* ordered Mg0.2Cd0.8Se0.4Te0.6 (Cm), (010)-oriented surface, 6.7 Å film: MACE-MPA-0+D3(BJ) (machine-learned potential) surface energy 0.40 J/m2
* Ru2Co3Al5 (P4/mmm), (101)-oriented surface, 11.3 Å film: PET-OMat-S (machine-learned potential) surface energy 2.52 J/m2
* Bi2S3 (R-3c), (0001)-oriented surface, 9.3 Å film: r2SCAN surface energy 0.34 J/m2
* Mg3Zn2Sn (P4/mmm), (110)-oriented surface, 11.7 Å film: LDA (remark: doubtful: it includes the strain energy of another functional's geometry) surface energy 0.79 J/m2